Calculated properties

Calculations on Ge-doped monoclinic ZrO2 (P21/c) with 6.25% of cation sites substituted (clamped to the polar phase's (001) plane at -3% biaxial strain, in its own lowest orientation, one quasi-random Zr30Ge2O64 cell) with r²SCAN+rVV10 (remark: not checked against measurements) yield a one third of the trace of the static dielectric tensor at fixed strain of 18.9, an out-of-plane static permittivity at fixed strain, long axis along the film normal and twofold axis in plane of 15.9, an average high-frequency dielectric constant ε∞ of 4.87, a lowest principal static κ at fixed strain of 15.7, a second-largest principal static permittivity at constant strain of 19.9 and a maximum principal value of the clamped static dielectric tensor (constant strain) of 21.1.

With r²SCAN+rVV10, we obtain for P42/nmc tetragonal ZrO2, Sr on 3.12% of cation sites, compensating O vacancies on 1.56% of O sites (clamped to the polar phase's (111) plane at +2% biaxial strain, in its own lowest orientation, one quasi-random Zr31SrO63 cell) (remark: this method missed its lab check; the tetragonal cell is distorted, and is tetragonal only on average) a one third of the trace of the static dielectric tensor at fixed strain of 31.2, an out-of-plane static permittivity at fixed strain, fourfold axis about 55° from the film normal of 28.1, a lowest principal static κ at fixed strain of 22.2, a second-largest principal static permittivity at constant strain of 32.8 and a maximum principal value of the clamped static dielectric tensor (constant strain) of 38.5.

Calculations on (In, V) co-doped rutile TiO2 with 1 In and 1 V on Ti sites in 8 formula units (lowest arrangement found, stress-free, space group P1, the ideal rutile cell's axes a ≤ b, single domain at 0 K and fixed strain) with r²SCAN+rVV10 with PBEsol's Born charges and ε∞ (remark: this method missed its lab check; the cell is polar, so this may be a frozen ferroelectric's response; undoped rutile TiO2 comes out much too soft) yield a mean static relative permittivity of 60.5, a static dielectric constant ε0 in the a direction of 57.9, a b-axis static dielectric constant of 57.5 and a c-axis static κ of 66.2.

With DFT-HSE06, we obtain for P42/nmc tetragonal Hf0.5Zr0.5O2 containing 9.38% gallium and 9.38% vanadium on the metal sites (stress-free, one quasi-random Hf13Zr13Ga3V3O64 cell) (remark: the same calculation in r2SCAN+rVV10 missed its lab check; the tetragonal cell is distorted, and is tetragonal only on average) a one third of the trace of the static dielectric tensor at fixed strain of 27.1, a lowest principal static κ at fixed strain of 17.8, a second-largest principal static permittivity at constant strain of 27.4 and a maximum principal value of the clamped static dielectric tensor (constant strain) of 36.2.

With DFT-HSE06, we obtain for P42/nmc tetragonal HfO2 containing 12.5% yttrium and 12.5% niobium on the metal sites (stress-free, one quasi-random Hf24Y4Nb4O64 cell) (remark: the same calculation in r2SCAN+rVV10 missed its lab check; the tetragonal cell is distorted, and is tetragonal only on average) a one third of the trace of the static dielectric tensor at fixed strain of 36.4, a lowest principal static κ at fixed strain of 22.2, a second-largest principal static permittivity at constant strain of 39.7 and a maximum principal value of the clamped static dielectric tensor (constant strain) of 47.1.

With DFT-r2SCAN, we obtain for tetragonal (P42/nmc) HfO2 doped with 12.5 at.% Ti (cation basis) (clamped to the polar phase's (111) plane at 0% biaxial strain, in its own lowest orientation, one quasi-random Hf28Ti4O64 cell) (remark: the same calculation in r2SCAN+rVV10 missed its lab check; the tetragonal cell is distorted, and is tetragonal only on average) a one third of the trace of the static dielectric tensor at fixed strain of 31.7, an out-of-plane static permittivity at fixed strain, fourfold axis about 55° from the film normal of 31.4, a lowest principal static κ at fixed strain of 18.7, a second-largest principal static permittivity at constant strain of 37.1 and a maximum principal value of the clamped static dielectric tensor (constant strain) of 39.2.

With DFT-r2SCAN, we obtain for lanthanum and niobium co-doped ZrO2, monoclinic P21/c polymorph, 6.25% and 6.25% of cation sites respectively (stress-free, one quasi-random Zr28La2Nb2O64 cell) a one third of the trace of the static dielectric tensor at fixed strain of 22.4, a lowest principal static κ at fixed strain of 17.9, a second-largest principal static permittivity at constant strain of 23.4 and a maximum principal value of the clamped static dielectric tensor (constant strain) of 25.8.

Calculations on Ba-doped polar orthorhombic Hf0.5Zr0.5O2 (Pca2₁) with Ba on 6.25% of cation sites and charge-compensating vacancies on 3.12% of O sites (stress-free, one quasi-random Hf15Zr15Ba2O62 cell) with DFT-PBEsol yield a one third of the trace of the static dielectric tensor at fixed strain of 25.0, an ε11^S (static, a = long axis) of 22.7, a b-axis static k value at fixed strain of 25.3 and an εc at fixed strain (static, polar axis) of 26.9.

Calculations on Sm-doped polar orthorhombic Hf0.5Zr0.5O2 (Pca2₁) with Sm on 12.5% of cation sites and charge-compensating vacancies on 3.12% of O sites (stress-free, one quasi-random Hf14Zr14Sm4O62 cell) with DFT-r2SCAN (remark: the polar phase is strongly distorted) yield a one third of the trace of the static dielectric tensor at fixed strain of 28.2, an ε11^S (static, a = long axis) of 22.5, a b-axis static k value at fixed strain of 29.4 and an εc at fixed strain (static, polar axis) of 32.7.

Calculations on monoclinic (P21/c) Hf0.5Zr0.5O2 with Ba on 3.12% of the cation sites and compensating vacancies on 1.56% of the O sites (clamped to the polar phase's (001) plane at +3% biaxial strain, in its own lowest orientation, one quasi-random Zr16Hf15BaO63 cell) with DFT (LDA) (remark: not checked against measurements) yield a one third of the trace of the static dielectric tensor at fixed strain of 19.1, a static out-of-plane κ at fixed strain, long and twofold axes in the film plane of 20.9, an average high-frequency dielectric constant ε∞ of 5.10, a lowest principal static κ at fixed strain of 16.3, a second-largest principal static permittivity at constant strain of 20.0 and a maximum principal value of the clamped static dielectric tensor (constant strain) of 20.9.

With DFT-r2SCAN, we obtain for lanthanum and niobium co-doped ZrO2, monoclinic P21/c polymorph, 6.25% and 6.25% of cation sites respectively (clamped to the polar phase's (001) plane at -2% biaxial strain, in its own lowest orientation, one quasi-random Zr28La2Nb2O64 cell) (remark: not checked against measurements) a one third of the trace of the static dielectric tensor at fixed strain of 21.5, an out-of-plane static permittivity at fixed strain, long axis along the film normal and twofold axis in plane of 17.4, an average high-frequency dielectric constant ε∞ of 4.92, a lowest principal static κ at fixed strain of 17.1, a second-largest principal static permittivity at constant strain of 22.6 and a maximum principal value of the clamped static dielectric tensor (constant strain) of 24.8.

With DFT-PBEsol, we obtain for B1 MgO with 1 substitutional Sr on the Mg sublattice per 16-formula-unit supercell (stress-free, space group Im-3m, pseudocubic axes a ≤ b ≤ c, single domain at 0 K and fixed strain) (remark: the same calculation in r2SCAN+rVV10 missed its lab check; r2SCAN+rVV10 misses the rise in permittivity seen in real (Be,Mg)O films) a mean static relative permittivity of 13.0, a static dielectric constant ε0 in the a direction of 13.0, a b-axis static dielectric constant of 13.0 and a c-axis static κ of 13.0.

With DFT (LDA), we obtain for dual cation-doped m-Hf0.5Zr0.5O2 (P21/c) with Y on 3.12% and Gd on 3.12% of cation sites and charge-compensating vacancies on 1.56% of O sites (stress-free, one quasi-random Hf15Zr15YGdO63 cell) a one third of the trace of the static dielectric tensor at fixed strain of 18.1, a lowest principal static κ at fixed strain of 15.3, a second-largest principal static permittivity at constant strain of 18.7 and a maximum principal value of the clamped static dielectric tensor (constant strain) of 20.4.

Calculations on Si-doped monoclinic HfO2 (P21/c) with 6.25% of cation sites substituted (stress-free, one quasi-random Hf30Si2O64 cell) with DFT-HSE06 yield a one third of the trace of the static dielectric tensor at fixed strain of 16.7, a lowest principal static κ at fixed strain of 14.4, a second-largest principal static permittivity at constant strain of 16.9 and a maximum principal value of the clamped static dielectric tensor (constant strain) of 18.9.

Calculations on P42/nmc tetragonal ZrO2, Ga on 6.25% of cation sites, compensating O vacancies on 1.56% of O sites (clamped to the polar phase's (001) plane at -3% biaxial strain, in its own lowest orientation, one quasi-random Zr30Ga2O63 cell) with r²SCAN+rVV10 (remark: this method missed its lab check) yield a one third of the trace of the static dielectric tensor at fixed strain of 36.0, a mechanically clamped static dielectric constant in the film's thickness direction, with the fourfold axis in that direction of 18.3, a lowest principal static κ at fixed strain of 18.3, a second-largest principal static permittivity at constant strain of 39.8 and a maximum principal value of the clamped static dielectric tensor (constant strain) of 49.9.

Calculations on P21/c HfO2 doped with 6.25% Ce on cation sites, the dopants filling adjacent cation planes in turn perpendicular to the b axis of the polar phase (stress-free, Hf30Ce2O64 cell) with DFT (LDA) yield a one third of the trace of the static dielectric tensor at fixed strain of 18.4, a lowest principal static κ at fixed strain of 15.1, a second-largest principal static permittivity at constant strain of 19.0 and a maximum principal value of the clamped static dielectric tensor (constant strain) of 21.0.

With DFT-PBEsol, we obtain for Bi-doped polar orthorhombic Hf0.5Zr0.5O2 (Pca2₁) with Bi on 12.5% of cation sites and charge-compensating vacancies on 3.12% of O sites (stress-free, one quasi-random Hf14Zr14Bi4O62 cell) a one third of the trace of the static dielectric tensor at fixed strain of 27.5, an ε11^S (static, a = long axis) of 23.9, a b-axis static k value at fixed strain of 28.4 and an εc at fixed strain (static, polar axis) of 30.2.

Calculations on Gd,Si-codoped polar orthorhombic (Pca2_1) ZrO2 with Gd on 6.25% and Si on 3.12% of the cation sites and compensating vacancies on 1.56% of the O sites (stress-free, one quasi-random Zr29Gd2SiO63 cell) with DFT-HSE06 yield a one third of the trace of the static dielectric tensor at fixed strain of 26.4, an ε11^S (static, a = long axis) of 21.2, a b-axis static k value at fixed strain of 27.5 and an εc at fixed strain (static, polar axis) of 30.6.

With r²SCAN+rVV10, we obtain for P21/c Hf0.5Zr0.5O2 with 6.25% of the cations replaced by Ga, charge-balanced by O vacancies at 1.56% site concentration (clamped to the polar phase's (111) plane at -1% biaxial strain, in its own lowest orientation, one quasi-random Hf15Zr15Ga2O63 cell) (remark: not checked against measurements; the monoclinic phase is strongly distorted) a one third of the trace of the static dielectric tensor at fixed strain of 26.2, a strain-clamped static permittivity along the film normal, long axis at ~55° and twofold axis at ~55° to the normal, normal within its acute angle of 25.3, an average high-frequency dielectric constant ε∞ of 4.68, a lowest principal static κ at fixed strain of 16.9, a second-largest principal static permittivity at constant strain of 25.4 and a maximum principal value of the clamped static dielectric tensor (constant strain) of 36.4.

With DFT-r2SCAN, we obtain for P21/c ZrO2 with 6.25% of the cations replaced by Cd, charge-balanced by O vacancies at 3.12% site concentration (stress-free, one quasi-random Zr30Cd2O62 cell) a one third of the trace of the static dielectric tensor at fixed strain of 19.8, a lowest principal static κ at fixed strain of 16.9, a second-largest principal static permittivity at constant strain of 20.7 and a maximum principal value of the clamped static dielectric tensor (constant strain) of 21.6.

With DFT (LDA), we obtain for dual cation-doped m-ZrO2 (P21/c) with Gd on 3.12% and Ga on 3.12% of cation sites and charge-compensating vacancies on 1.56% of O sites (stress-free, one quasi-random Zr30GdGaO63 cell) a one third of the trace of the static dielectric tensor at fixed strain of 19.5, a lowest principal static κ at fixed strain of 16.6, a second-largest principal static permittivity at constant strain of 20.3 and a maximum principal value of the clamped static dielectric tensor (constant strain) of 21.6.

With r²SCAN+rVV10, we obtain for tetragonal (P42/nmc) HfO2 doped with 9.38 at.% Ce (cation basis) (stress-free, one quasi-random Hf29Ce3O64 cell) (remark: this method missed its lab check; functionals disagree widely) a one third of the trace of the static dielectric tensor at fixed strain of 63.7, a lowest principal static κ at fixed strain of 19.5, a second-largest principal static permittivity at constant strain of 79.3 and a maximum principal value of the clamped static dielectric tensor (constant strain) of 92.3.

Calculations on polar orthorhombic (Pca21) HfO2 with Y on 12.5% of the cation sites and compensating vacancies on 3.12% of the O sites ((001) film at 0% biaxial strain, one quasi-random Hf28Y4O62 cell) with DFT-PBEsol (remark: not checked against measurements) yield a one third of the trace of the static dielectric tensor at fixed strain of 23.2, a clamped out-of-plane dielectric constant of the film (static) of 25.8, an average high-frequency dielectric constant ε∞ of 4.97, an ε11^S (static, a = long axis) of 20.1, a b-axis static k value at fixed strain of 23.7 and an εc at fixed strain (static, polar axis) of 25.8.

Calculations on Ge-substituted rutile TiO2 (2 Ge_Ti per 8-f.u. cell) (one quasi-random cell, stress-free, space group P1, the ideal rutile cell's axes a ≤ b, single domain at 0 K and fixed strain) with DFT-PBEsol (remark: the same calculation in r2SCAN+rVV10 missed its lab check; functionals disagree on whether it's polar; the cell is polar, so this may be a frozen ferroelectric's response; undoped rutile TiO2 comes out much too soft) yield a mean static relative permittivity of 142, a static dielectric constant ε0 in the a direction of 175, a b-axis static dielectric constant of 178 and a c-axis static κ of 73.9.